First-principles data

At the r²SCAN+rVV10 level, amorphous 75HfO2–25Y2O3 (mol%) (remark: a learned potential made the glass) shows an ε∞ of 4.22 and an εs of 21.0.
According to r²SCAN+rVV10, amorphous Al64Na26Si10 oxide (remark: a learned potential made the glass) has an ε∞ of 2.53 and an εs of 7.30.
According to r²SCAN+rVV10, a-Si0.81La0.1B0.09O0.316N1.059 (remark: a learned potential made the glass) has an ε∞ of 3.79 and an εs of 9.28.
According to r²SCAN+rVV10, a-Si0.5Al0.35Sr0.15O1.413N0.175 (remark: a learned potential made the glass) has an ε∞ of 2.61 and an εs of 6.90.
At the r²SCAN+rVV10 level, amorphous 66.7SiO2–16.7K2O–16.7P2O5 (mol%) (remark: a learned potential made the glass) shows an ε∞ of 2.18 and an εs of 5.35.
At the r²SCAN+rVV10 level, amorphous 78.8TiO2–21.2Al2O3 (mol%) (remark: a learned potential made the glass) shows an ε∞ of 4.56 and an εs of 20.3.
According to r²SCAN+rVV10, amorphous 53.2ZnO–40.4SnO2–6.4Ga2O3 (mol%) (remark: a learned potential made the glass) has an ε∞ of 4.18 and an εs of 14.9.
At the r²SCAN+rVV10 level, amorphous Hf60La30Si10 oxide (remark: a learned potential made the glass) shows an ε∞ of 4.10 and an εs of 19.5.
According to r²SCAN+rVV10, amorphous Ti85W8Zr7 oxide (remark: a learned potential made the glass) has an ε∞ of 5.36 and an εs of 26.6.
According to r²SCAN+rVV10, amorphous 66SnO2–25MgO–9SiO2 (mol%) (remark: a learned potential made the glass) has an ε∞ of 3.78 and an εs of 12.2.
At the r²SCAN+rVV10 level, an amorphous solid of 3.9% Ag, 33.6% Sb, 62.5% Te by atoms (remark: a learned potential made the glass) shows an ε∞ of 20.2 and an εs of 52.1.
At the r²SCAN+rVV10 level, a-Ge20Si16Sb7Se57 (remark: a learned potential made the glass) shows an ε∞ of 7.84 and an εs of 14.2.
According to r²SCAN+rVV10, amorphous 57Nb2O5–43La2O3 (mol%) (remark: a learned potential made the glass) has an ε∞ of 4.25 and an εs of 23.8.
According to r²SCAN+rVV10, amorphous 45.2SnO2–25.8SiO2–21.5ZrO2–7.5In2O3 (mol%) (remark: a learned potential made the glass) has an ε∞ of 3.87 and an εs of 13.7.
According to r²SCAN+rVV10, amorphous 50ZnO–30SiO2–20WO3 (mol%) (remark: a learned potential made the glass) has an ε∞ of 3.11 and an εs of 9.03.
According to r²SCAN+rVV10, amorphous 46La2O3–54TiO2 (mol%) (remark: a learned potential made the glass) has an ε∞ of 4.40 and an εs of 23.3.
At the r²SCAN+rVV10 level, amorphous Si78La16B6 oxynitride with 44% N (remark: a learned potential made the glass) shows an ε∞ of 3.37 and an εs of 9.23.
According to r²SCAN+rVV10, amorphous Al56Lu33Si11 oxynitride with 50% N (remark: a learned potential made the glass) has an ε∞ of 4.06 and an εs of 13.8.
According to r²SCAN+rVV10, amorphous Al55Hf45 oxynitride with 46% N (remark: a learned potential made the glass) has an ε∞ of 4.65 and an εs of 16.3.
According to r²SCAN+rVV10, amorphous Zr36La26Si26Hf12 oxide (remark: a learned potential made the glass) has an ε∞ of 3.91 and an εs of 18.9.
At the r²SCAN+rVV10 level, a-Hf0.51Al0.49O0.952N0.535 (remark: a learned potential made the glass) shows an ε∞ of 4.66 and an εs of 17.6.
According to r²SCAN+rVV10, a-N54Si46 (ρ = 2.994 g/cm³) (remark: a learned potential made the glass) has an ε∞ of 4.92 and an εs of 9.63.
According to r²SCAN+rVV10, a-Sb53Te26Se21 (remark: a learned potential made the glass) has an ε∞ of 19.2 and an εs of 40.8.
At the r²SCAN+rVV10 level, amorphous Zr55Ti45 oxide (remark: a learned potential made the glass) shows an ε∞ of 5.14 and an εs of 26.6.